Calculated properties

compound & symmetry & functional & average interlayer distance d [Å] \\
\hline
In₂SeS & No. 8 & r2SCAN+D3(BJ) & 4.351 \\
WNbSe₄ & No. 12 & PBE+D3(BJ) & 6.295 \\
beta-vanadium pentoxide & - & PBE+D3(BJ) & 7.270 \\
ZrHf₃Se₈ & No. 10 & PBE+D3(BJ) & 6.070 \\
BiSb3S3Te3 & Cm & PBE+D3(BJ) & 9.504 \\
PbSrBr₂I₂ & No. 12 & PBE+D3(BJ) & 6.764 \\
VAlSe₂S₂ & No. 6 & PBE+D3(BJ) & 5.752 \\
SnZrSe₄ & No. 10 & PBE+D3(BJ) & 5.968 \\
HfVSe4 & P2/m & PBE+D3(BJ) & 5.923 \\
In₂TeSe & No. 8 & r2SCAN+D3(BJ) & 8.749 \\
W₃NbS₈ & No. 8 & r2SCAN+D3(BJ) & 6.039 \\
Bi₂Sb₂SeTe₅ & No. 8 & PBE+D3(BJ) & 9.961 \\
Zr₂Se₃S₃ & No. 6 & PBE+D3(BJ) & 9.001 \\
WNbO₄ & No. 8 & PBE+D3(BJ) & 4.912 \\
Hf2VS6 & C2/m & PBE+D3(BJ) & 5.689 \\
In2GaSe3 & Cm & PBE+D3(BJ) & 8.225 \\
Mo₂S₃Se & No. 11 & rev-vdW-DF2 & 6.281 \\
HfPtSe2Te2 & Pm & PBE+D3(BJ) & 6.134 \\
monoclinic molybdenum ditelluride & - & PBE+D3(BJ) & 6.632 \\
MoTiS₄ & No. 8 & PBE+D3(BJ) & 5.767 \\
ZrHfSe₂Te₂ & No. 10 & rev-vdW-DF2 & 6.534 \\
Sb₄Se₃Te₃ & No. 12 & r2SCAN+D3(BJ) & 10.02 \\
SnZrSe₂Te₂ & No. 6 & PBE+D3(BJ) & 6.436 \\
NiSePS₂ & No. 5 & PBE+D3(BJ) & 6.225 \\
Zr₃Hf₂S₁₀ & No. 12 & r2SCAN+D3(BJ) & 5.857 \\
GaIn₂Se₂S & No. 8 & PBE+D3(BJ) & 8.143 \\
Mo₂WS₃Se₃ & No. 8 & PBE+D3(BJ) & 6.207 \\
HfSSe & No. 8 & r2SCAN+D3(BJ) & 6.069 \\
ZrHf₃SSe₇ & No. 8 & PBE+D3(BJ) & 6.044 \\
WTaSe₄ & No. 8 & PBE+D3(BJ) & 6.253 \\
Pb₃MgI₈ & No. 10 & PBE+D3(BJ) & 6.932 \\
TiSn2SSe5 & Cm & PBE+D3(BJ) & 5.851 \\